Simulation summary

Compound, Symmetry, Case, Theory, Remark, Result
MnAu₄, "I4/m, No. 87", -, DFT-r2SCAN, -, abs(CQ) for Au 56.7 MHz; highest zero-field quadrupole resonance frequency of the Au nuclei 30.0 MHz
fergusonite YTaO₄, "C2/c, No. 15", "Taᵢ, in the growth that favours it most", r2SCAN with HSE06 band edges, further charges may be stable, formation energy (EF = Eg/2) 1.24 eV
FeCr₂Se₄, "C2/m, No. 12", -, r2SCAN shifted to the HSE06 gap, -, real part of the refractive index at 589 nm with the electric field 4° off the a axis 4.53
Ca₅Si₂Bi, "I4/mcm, No. 140", -, DFT-r2SCAN, -, calculated Eg^dir 0.30 eV; calculated band gap including spin-orbit coupling 0.19 eV
Mn₂FeGaO₆, "P1, No. 1", -, r2SCAN + SOC, -, local orbital moment on Fe with [−0.23 1 −0.58] as the spin quantisation axis 0.021 μB; local orbital moment on Fe with [−0.68 0.47 1] as the spin quantisation axis 0.021 μB
Mn₂Fe(PO₄)₃, "C2/c, No. 15", at 300 K, r2SCAN+U, -, wavenumber below which modes carry 50% of the heat in a polycrystal with 100 nm grains 87 cm^-1
amorphous ZrO2, -, O vacancy, DFT-HSE06, this method failed its lab check; a learned potential made the glass, standard deviation of the (+1/0) charge transition level above the VBM across sites 0.23 eV; standard deviation of the (0/-1) charge transition level above the VBM across sites 0.21 eV
Pb₃ZrTi₂O₉, "Cm, No. 8", "Ti_{Zr}, in the growth that favours it most", r2SCAN with HSE06 band edges, "Its formation energy is below zero at every Fermi level, so either the crystal takes up this defect in bulk, or a competing phase that would limit it isn't listed", "E_f(q = 0, EF = E_VBM) -0.19 eV"
a-Ti₀.₇Si₀.₃O₁.₂₂N₀.₅₂/GaN insulator-semiconductor interface, -, -, DFT-r2SCAN, a learned potential made the glass, mass density of the insulator 3.204 g/cc; ε_inf (insulator) 4.787
Zr₃V in contact with a-SiO₂, -, -, DFT-r2SCAN, a learned potential made the glass; the effective work function missed its lab check, work of separation W_sep without relaxation 2.486 J m⁻²
SnWO4, Pnna, -, HSE06 + SOC, -, intrinsic S at T = 900 K (DOS scattering model) -783 μV/K
HfTiAuIn, "P4mm, No. 99", -, DFT-r2SCAN, -, zz component of the Hf electric-field-gradient tensor in its principal axis system 11.1 ×10²¹ V/m²; abs(CQ) for Hf 906 MHz; highest zero-field quadrupole resonance frequency of the Hf nuclei 194 MHz
K₂Na(NH₂)₃, "P4₂/m, No. 84", free holes, HSE06 + SOC, "The holes are so heavy that they may hop rather than move in bands, which the calculation assumes", maximum power factor per unit relaxation time (PF/τ) at 300 K 3.5 ×10¹⁰ W/(m K² s)
Ca₃WO₆, "R3̄, No. 148", "Cl_{O}, site 18f at 0.03 0.19 0.4, in the growth that favours it most", r2SCAN with HSE06 band edges, further charges may be stable, formation energy (EF = Eg/2) 0.22 eV
La₂CrO₆, "C2/c, No. 15", at 300 K, DFT-r2SCAN, -, "a-axis phonon thermal conductivity κph 1.8 W m-1 K-1; κL,b 2.7 W m-1 K-1; lattice thermal conductivity along [001] 3.0 W m-1 K-1"
monolayer PbBi₂Te₄ stacked on monolayer HfS₂, -, -, r2SCAN+rVV10 with HSE06 band edges, -, electron barrier from the bottom layer into the top layer -0.267 eV
Zr4CoAl, P4/mcc, -, r2SCAN + SOC, -, Zr orbital magnetic moment (spin quantization axis along c) -0.006 μB; Co orbital magnetic moment (spin quantization axis along c) 0.025 μB
LaNbSi, P4/nmm, -, DFT-r2SCAN, -, E_f -0.61 eV/atom
Al₂GeO₅, "Cmcm, No. 63", free holes, HSE06 + SOC, -, 300 K Seebeck coefficient when doped to 1e+18 carriers per cubic centimeter 722 μV/K; 300 K Seebeck coefficient when doped to 1e+19 carriers per cubic centimeter 525 μV/K; 300 K Seebeck coefficient when doped to 1e+20 carriers per cubic centimeter 336 μV/K; 300 K Seebeck coefficient when doped to 1e+21 carriers per cubic centimeter 182 μV/K
BaIrZn₃, "Imma, No. 74", -, DFT-r2SCAN, -, abs(CQ) for Ir 114 MHz; highest zero-field quadrupole resonance frequency of the Ir nuclei 63.7 MHz
K2PdBrF3, Amm2, -, r2SCAN shifted to the HSE06 gap, -, threshold energy for direct absorption of 10 per micrometer 3.97 eV
K4GdNp3O12, Im-3m, -, r2SCAN shifted to the HSE06 gap, -, Abbe coefficient 13
Cu₂HfSeS₂, "C2/m, No. 12", free holes, r2SCAN + SOC, "The undoped crystal's own electrons and holes change the coefficient by 10 μV/K or more up to 10¹⁹ per cm³ at 900 K, and the second set's often at heavier doping and lower temperature too. Those values hang on the gap, and on giving electrons and holes the same relaxation time. r2SCAN usually makes a gap too narrow", maximum power factor per unit relaxation time (PF/τ) at 300 K 11 ×10¹⁰ W/(m K² s)
Ba₂Ir₂Al₃, "C2/m, No. 12", recoil-free γ-ray resonance absorption by iridium-193, DFT-r2SCAN, -, quadrupolar splitting for Ir -5.43 mm/s; zz component of the Ir electric-field-gradient tensor in its principal axis system -30.8 ×10²¹ V/m²; electric field gradient asymmetry η at the iridium nucleus 0.96